Computed values

* MgZn5O6 in P2, neutral Zn vacancy (site 2 of 3), 24-atom cell: PBEsol+D3(BJ) calculated maximum gap around the Fermi energy 1.282 eV, calculated gap between the highest occupied and lowest unoccupied levels 0.000 eV
* delafossite CuInO2 in R-3m, As substituting for O, 1 in 14: rev-vdW-DF2 calculated maximum gap around the Fermi energy 0.385 eV, calculated gap between the highest occupied and lowest unoccupied levels 0.000 eV